Ga4GeSb2Se (space group I-4)
functional: DFT (r2SCAN)
density: 5.33 g/cm³
energy above competing phases: 18 meV/atom
cohesive energy: 3.13 eV/atom

Ti3Pt (space group Pm-3n)
functional: DFT (r2SCAN)
density: 8.82 g/cm³
cohesive energy: 5.63 eV/atom
states at Fermi level: 0.712 per eV per atom

InO(OH) (space group Pmn21)
functional: DFT (r2SCAN)
density: 6.12 g/cm³
energy above competing phases: -3 meV/atom
cohesive energy: 4.16 eV/atom
measured: density = 6.25 g/cm³ (X-ray density)

Na3BS3 (space group C2/c)
functional: DFT (r2SCAN)
density: 2.04 g/cm³
energy above competing phases: -64 meV/atom
cohesive energy: 3.74 eV/atom

CaScSb (space group I4/mmm)
functional: DFT (r2SCAN)
density: 4.14 g/cm³
energy above competing phases: -5 meV/atom
cohesive energy: 3.89 eV/atom
states at Fermi level: 0.48 per eV per atom

CrRh4 (space group I4/m)
functional: DFT (r2SCAN)
density: 11.29 g/cm³
energy above competing phases: 36 meV/atom
cohesive energy: 5.14 eV/atom
states at Fermi level: 0.90 per eV per atom

cubic CuTi2S4
functional: DFT (r2SCAN)
density: 3.84 g/cm³
energy above competing phases: -25 meV/atom
cohesive energy: 4.94 eV/atom
states at Fermi level: 0.46 per eV per atom

ordered Ga0.2Al0.8Sb (space group Imm2)
functional: DFT (r2SCAN)
density: 4.45 g/cm³
energy above competing phases: 2 meV/atom
cohesive energy: 3.25 eV/atom

BaSi(PO4)2 (space group C2/m)
functional: DFT (r2SCAN)
density: 3.93 g/cm³
energy above competing phases: -19 meV/atom
cohesive energy: 5.85 eV/atom

Mg2Al4Si5O18 (space group Cccm)
functional: DFT (r2SCAN)
density: 2.50 g/cm³
energy above competing phases: 0 meV/atom
cohesive energy: 6.32 eV/atom
measured: density = 2.51 g/cm³ (cordierite, synthetic, X-ray density)

Sc2TiN3 (space group I4/mmm)
functional: DFT (r2SCAN)
density: 4.67 g/cm³
energy above competing phases: 22 meV/atom
cohesive energy: 6.60 eV/atom
states at Fermi level: 0.23 per eV per atom

Ag2GeTeS2 (space group Cc)
functional: DFT (r2SCAN)
density: 5.31 g/cm³
energy above competing phases: 50 meV/atom
cohesive energy: 3.17 eV/atom

Ti2CoNi (space group P4/mmm)
functional: DFT (r2SCAN)
density: 6.63 g/cm³
energy above competing phases: 40 meV/atom
cohesive energy: 5.03 eV/atom
states at Fermi level: 0.87 per eV per atom

ZrAsTe (space group Immm)
functional: r2SCAN+D4
density: 6.82 g/cm³
energy above competing phases: -9 meV/atom
states at Fermi level: 0.11 per eV per atom

Ca4SnS5 (space group I4/mmm)
functional: r2SCAN+rVV10
density: 3.15 g/cm³
energy above competing phases: 27 meV/atom
cohesive energy: 4.83 eV/atom

CoAl6 (space group Cmcm)
functional: DFT (r2SCAN)
density: 3.57 g/cm³
energy above competing phases: 59 meV/atom
cohesive energy: 3.92 eV/atom
states at Fermi level: 0.42 per eV per atom

CdAsP (space group I2_12_12_1)
functional: r2SCAN+rVV10
density: 5.17 g/cm³
energy above competing phases: 24 meV/atom
cohesive energy: 2.78 eV/atom

FeB-type ThSi
functional: DFT (PBEsol)
density: 9.18 g/cm³
energy above competing phases: -20 meV/atom
states at Fermi level: 0.70 per eV per atom
measured: density = 9.03 g/cm³ (B27, calculated from lattice constants, X-ray)

BaSnF6 (space group R-3)
functional: r2SCAN+rVV10
density: 5.41 g/cm³
energy above competing phases: -121 meV/atom
cohesive energy: 4.80 eV/atom

PuSn3 (space group Pm-3m)
functional: DFT (r2SCAN)
density: 9.77 g/cm³
energy above competing phases: -22 meV/atom
cohesive energy: 3.68 eV/atom
states at Fermi level: 0.93 per eV per atom
measured: density = 9.96 g/cm³ (AuCu3 type, from X-ray cell)

SrRh6As4 (space group P-6m2)
functional: DFT (r2SCAN)
density: 9.58 g/cm³
energy above competing phases: 15 meV/atom
cohesive energy: 4.85 eV/atom
states at Fermi level: 0.48 per eV per atom

Co2Al5 (space group P6_3/mmc)
functional: DFT (r2SCAN)
density: 4.47 g/cm³
energy above competing phases: -17 meV/atom
cohesive energy: 4.32 eV/atom
states at Fermi level: 0.12 per eV per atom
measured: density = 4.329 g/cm³ (X-ray)

ullmannite-type PdSbS (space group P2_13)
functional: DFT (r2SCAN)
density: 7.10 g/cm³
energy above competing phases: -46 meV/atom
cohesive energy: 3.65 eV/atom
states at Fermi level: 0.35 per eV per atom

Li2MgGeO4 (space group Pmn2_1)
functional: DFT (r2SCAN)
density: 3.38 g/cm³
energy above competing phases: -14 meV/atom
cohesive energy: 4.87 eV/atom